{"formula": "a bilayer of boron phosphide on MoSSe (Se-Mo-S from the bottom) in AbA Ba stacking", "case": "sites lettered from the bottom, anions in capitals, strained to a common lattice", "xc": "LDA", "remark": "not checked against measurements", "interlayer distance between facing atomic planes [Å]": 3.336, "electrostatic potential jump from the vacuum below to the vacuum above [mV]": -572.7, "interlayer shear mode of rigid layers [cm^-1]": 13.5, "layer-breathing phonon frequency with the layers treated as rigid [cm^-1]": 52.3}
{"formula": "bilayer of H-MoSTe (Te-Mo-S from the bottom) on H-MoSTe (S-Mo-Te from the bottom) in AbA BcB stacking", "case": "sites labeled bottom to top, uppercase for anions and lowercase for cations", "xc": "r2SCAN+rVV10", "remark": "not checked against measurements", "interlayer distance between facing atomic planes [Å]": 3.728, "electrostatic potential jump from the vacuum below to the vacuum above [mV]": -19.1, "interlayer shear mode of rigid layers [cm^-1]": 14.4, "layer-breathing phonon frequency with the layers treated as rigid [cm^-1]": 26.6, "splitting between the two highest valence bands at K [meV]": 31, "interlayer electrostatic potential difference (top minus bottom, averaged over each layer's atoms) [mV]": -15.8}
{"formula": "bilayer of WSiGeN4 (N-Si-N-W-N-Ge-N from the bottom) on WSi2N4 in AbBcBbA BaAcAaB stacking", "case": "stacking order: bottom → top, anions: uppercase, in-plane lattices: strained to match", "xc": "rev-vdW-DF2", "remark": "not checked against measurements", "interlayer distance between facing atomic planes [Å]": 2.874, "electrostatic potential jump from the vacuum below to the vacuum above [mV]": -545.1, "interlayer shear mode of rigid layers [cm^-1]": 20.8, "layer-breathing phonon frequency with the layers treated as rigid [cm^-1]": 28.1}
{"formula": "a bilayer of MoSSe (S-Mo-Se from the bottom) on MoSSe (Se-Mo-S from the bottom) in AbA BcB stacking", "case": "at +4% biaxial strain, sites lettered from the bottom, anions in capitals", "xc": "rev-vdW-DF2", "remark": "not checked against measurements; sensitive to the choice of valence shells", "interlayer distance between facing atomic planes [Å]": 2.918}
{"formula": "a parallel bilayer of WSi2N4 in AbBcBbA BcCaCcB stacking", "case": "under a vertical pressure of 8 GPa, sites lettered from the bottom, anions in capitals", "xc": "LDA", "remark": "not checked against measurements", "interlayer distance between facing atomic planes [Å]": 2.542, "electrostatic potential jump from the vacuum below to the vacuum above [mV]": 399.5, "interlayer shear mode of rigid layers [cm^-1]": 27.5, "layer-breathing phonon frequency with the layers treated as rigid [cm^-1]": 52.3, "interlayer electrostatic potential difference (top minus bottom, averaged over each layer's atoms) [mV]": 389.2}
{"formula": "bilayer of α-In2Se3-type Al2Te3 (fourfold side down) on α-In2Se3-type Al2Te3 (fourfold side up) in AcBbA BaAcB stacking", "case": "sites labeled bottom to top, uppercase for anions and lowercase for cations", "xc": "optB86b-vdW", "remark": "not checked against measurements; sensitive to the choice of valence shells", "interlayer distance between facing atomic planes [Å]": 3.518}
{"formula": "antiparallel bilayer CaI2 with AbC AcB stacking", "case": "sites labeled bottom to top, uppercase for anions and lowercase for cations", "xc": "LDA", "remark": "not checked against measurements", "interlayer distance between facing atomic planes [Å]": 3.278, "electrostatic potential jump from the vacuum below to the vacuum above [mV]": -3.1, "interlayer shear mode of rigid layers [cm^-1]": 13.3, "layer-breathing phonon frequency with the layers treated as rigid [cm^-1]": 26.5, "interlayer electrostatic potential difference (top minus bottom, averaged over each layer's atoms) [mV]": -5.0}
{"formula": "PtSSe on PtS2 with the Se plane at the interface (Se-Pt-S upward), AbC AbC stacking", "case": "stacking order: bottom → top, anions: uppercase, in-plane lattices: strained to match", "xc": "optB86b-vdW", "remark": "not checked against measurements; sensitive to the choice of valence shells", "interlayer distance between facing atomic planes [Å]": 2.695}
{"formula": "bilayer of GaSe-type In2SSe (S-In-In-Se from the bottom) on InSe in AbbA BaaB stacking", "case": "stacking order: bottom → top, anions: uppercase, in-plane lattices: strained to match", "xc": "rev-vdW-DF2", "remark": "not checked against measurements; sensitive to the choice of valence shells", "interlayer distance between facing atomic planes [Å]": 3.018}
{"formula": "bilayer GaSe-structure In2SeTe in AbbA BccB stacking with Te faces meeting at the interface (Se-In-In-Te below, Te-In-In-Se above)", "case": "sites labeled bottom to top, uppercase for anions and lowercase for cations", "xc": "rev-vdW-DF2", "remark": "not checked against measurements; sensitive to the choice of valence shells", "interlayer distance between facing atomic planes [Å]": 3.284}
{"formula": "bilayer of ZrSSe (S-Zr-Se from the bottom) in AbC AbC stacking", "case": "sites labeled bottom to top, uppercase for anions and lowercase for cations", "xc": "r2SCAN+rVV10", "interlayer distance between facing atomic planes [Å]": 3.050, "interlayer shear mode of rigid layers [cm^-1]": 18.1, "layer-breathing phonon frequency with the layers treated as rigid [cm^-1]": 35.0}
{"formula": "antiparallel (AP) GaSe-type GaTe bilayer, stacked AbbA BaaB from bottom to top", "case": "sites labeled bottom to top, uppercase for anions and lowercase for cations", "xc": "LDA", "remark": "not checked against measurements", "interlayer distance between facing atomic planes [Å]": 3.333, "interlayer shear mode of rigid layers [cm^-1]": 13.0, "layer-breathing phonon frequency with the layers treated as rigid [cm^-1]": 23.1}
{"formula": "bilayer of GaSe-type GaInTe2 (Te-Ga-In-Te from the bottom) in AbbA BccB stacking", "case": "sites labeled bottom to top, uppercase for anions and lowercase for cations", "xc": "LDA", "remark": "not checked against measurements", "interlayer distance between facing atomic planes [Å]": 3.144, "electrostatic potential jump from the vacuum below to the vacuum above [mV]": -277.2, "interlayer shear mode of rigid layers [cm^-1]": 14.7, "layer-breathing phonon frequency with the layers treated as rigid [cm^-1]": 22.5}
{"formula": "bilayer of α-In2Se3-type Ga2Te3 (fourfold side up) on α-In2Se3-type Ga2Te3 (fourfold side down) in AbBcA CaBbC stacking", "case": "sites labeled bottom to top, uppercase for anions and lowercase for cations", "xc": "rev-vdW-DF2", "remark": "not checked against measurements; rough, as the gap is nearly or fully closed; a layer's own planes slip at some shifts, so it may keep its form only by symmetry; sensitive to the choice of valence shells", "interlayer distance between facing atomic planes [Å]": 3.159}
{"formula": "a bilayer of HfSSe (Se-Hf-S from the bottom) on HfSSe (S-Hf-Se from the bottom) in AbC AcB stacking", "case": "sites lettered from the bottom, anions in capitals", "xc": "r2SCAN+rVV10", "remark": "not checked against measurements", "interlayer distance between facing atomic planes [Å]": 3.203, "electrostatic potential jump from the vacuum below to the vacuum above [mV]": 65.5, "interlayer shear mode of rigid layers [cm^-1]": 12.7, "layer-breathing phonon frequency with the layers treated as rigid [cm^-1]": 28.1, "interlayer electrostatic potential difference (top minus bottom, averaged over each layer's atoms) [mV]": 55.0, "net electron gain of the top layer from the bottom layer [×10¹² cm⁻²]": -1.51}
{"formula": "AbC–AbbA-stacked parallel van der Waals heterobilayer of GaSe-type AlS on HfS2", "case": "stacking order: bottom → top, anions: uppercase, in-plane lattices: strained to match", "xc": "LDA", "remark": "not checked against measurements", "interlayer distance between facing atomic planes [Å]": 2.890, "electrostatic potential jump from the vacuum below to the vacuum above [mV]": 130.3, "interlayer shear mode of rigid layers [cm^-1]": 21.2, "layer-breathing phonon frequency with the layers treated as rigid [cm^-1]": 38.8}